DFT results

With r²SCAN+rVV10, we obtain for iPrOH adsorbed on bare MgO(100) (coverage 0.71 per nm², intact) a shortest bond from adsorbate O to surface Mg of 2.18 Å, a shortest hydrogen bond (O-H···O, from the adsorbate's H to the acceptor) of 1.75 Å and a largest change in O-H bond length on adsorption of 0.034 Å.